Calculated properties

Task: estimate the DD-RSH-CAM result for interstitial Zn (Znᵢ) in zircon-type hafnium silicate (remark: a lower state may be missing; this method missed its lab check).
Answer: (2+/0) thermodynamic transition level above the valence band edge 6.36 eV, (2+/0) thermodynamic transition level below the conduction band edge 2.50 eV, (0/2-) thermodynamic transition level above the valence band edge 7.34 eV and (0/2-) thermodynamic transition level below the conduction band edge 1.53 eV